Calculated properties

At the r²SCAN+U level, ilmenite-type NiMnO3 shows a density of 5.67 g cm⁻³.